Q: What does r2SCAN give for Cs2KLa3Te3Se3 (P1)?
A: The static dielectric constant is 13.1.

In the lab, ZnS (sphalerite, F-43m) shows a static permittivity of 8.32 (single crystal, clamped (constant strain)).
Task: estimate the SG4 result for wurtzite zinc monosulfide (P6₃mc) (+0.75% [0001]/[11̄00] shear strain).
Answer: static dielectric constant 8.8

Task: estimate the r2SCAN result for MgCdHgS3 (Imm2).
Answer: static dielectric constant 11.3

Q: What does PBEsol give for the aluminum gallium selenide AlGaSe₅ (I4̄)?
A: The static dielectric constant is 20.7.

Task: estimate the PBEsol result for Al₄P₂AsSb (Pmm2) (remark: doubtful).
Answer: static dielectric constant 11.7

Q: What does r2SCAN give for the barium zirconium lead oxide Ba₃Zr₂PbO₉ (P3̄m1) (-1.5% (0001) biaxial strain)?
A: The static dielectric constant is 37.7.

Q: What does r2SCAN give for the barium strontium chloride Ba₂SrCl₆ (P6̄2m)?
A: The static dielectric constant is 9.6.

Q: What does r2SCAN give for ZnAlSbTe (R3m) (ε_[11̄00] = -1%, uniaxial)?
A: The static dielectric constant is 11.1.

Q: What does PBEsol give for YAgSSe (Cmm2) (ε_[010] = +2.25%, uniaxial) (remark: doubtful)?
A: The static dielectric constant is 19.4.

Q: What does r2SCAN give for wolframite-type scandium orthoniobate (P2/c) ((001)-plane biaxial strain: +3%, cell clamped out of plane)?
A: The static dielectric constant is 30.5.

Task: estimate the r2SCAN result for pyrite-type SiN₂ (-2.4% (001) biaxial strain).
Answer: static dielectric constant 10.2

Q: What does PBEsol give for the strontium tin tungsten oxide SrSnWO₆ (P312)?
A: The static dielectric constant is 16.6.

Task: estimate the r²SCAN+D3(BJ)-ATM result for Si₂CN₄ (Aea2).
Answer: static dielectric constant 6.3

Q: What does PBEsol give for KRbLi₂ZrTe₄ (P2)?
A: The static dielectric constant is 10.5.

Task: estimate the PBEsol result for wurtzite MgSe (P63mc) (-1% biaxial strain in the (0001) plane).
Answer: static dielectric constant 7.2

Task: estimate the PBEsol result for BaYCuSe3 (Cmcm) (-3% biaxial strain in the (001) plane, other dimensions held) (remark: doubtful).
Answer: static dielectric constant 15.1

Task: estimate the r2SCAN result for CsRbMgCdP₂ (Pmm2).
Answer: static dielectric constant 11.9

Task: estimate the r2SCAN result for LuCdPO (R3̄m) (in the LuZnPO lattice) (remark: doubtful).
Answer: static dielectric constant 15.2

Task: estimate the PBEsol result for the silver gallium tin sulfide AgGaSnS₄ (I4̄).
Answer: static dielectric constant 10.3

Task: estimate the r2SCAN result for the sodium lithium beryllium phosphide NaLiBe₂P₂ (P3̄m1) (in the NaLiBe₂As₂ lattice).
Answer: static dielectric constant 14.6

Q: What does PBEsol give for Hf₂GeN₄ (I4̄2d)?
A: The static dielectric constant is 30.7.

Task: estimate the PBEsol result for Mg₃Zn₂Se₂Te₃ (R3m) (+3% (101̄0) biaxial strain) (remark: doubtful).
Answer: static dielectric constant 10.0

Q: What does PBEsol give for Cd₂Mg₂SSe₃ (P3m1) (remark: doubtful)?
A: The static dielectric constant is 8.6.

Q: What does r2SCAN give for the barium hafnium sulfide Ba₂HfS₄ (I4/mmm) (-1.5% (001) biaxial strain) (remark: doubtful)?
A: The static dielectric constant is 27.1.